Q: What does B3LYP give for beta-germanium nitride [P63/m] (+2.25% uniaxial strain along [1-100], other dimensions held)?
A: The calculated band gap is 3.73 eV.

Q: What does MACE-MPA-0 (machine-learned potential) give for V4MoN5 [R-3m]?
A: The shear modulus (Hill average) is 82.64 GPa, the Young's modulus (Hill average) is 225.0 GPa, the elastic constant C11 is 387.3 GPa, the elastic constant C12 is 207.0 GPa, the elastic constant C13 is 227.7 GPa and the elastic constant C33 is 339.7 GPa.

Task: estimate the DFT (PBE) result for Dy4Ni13C4 [Cmmm].
Answer: energy of formation -0.35 eV/atom

Q: What does DFT (PBEsol) give for Pt2GeSi [Pmc21] (-1.2% uniaxial strain along [001])?
A: The longest distance from Ge to its first shell of neighbours is 2.938 Å and the mean transverse strain is 0.413 %.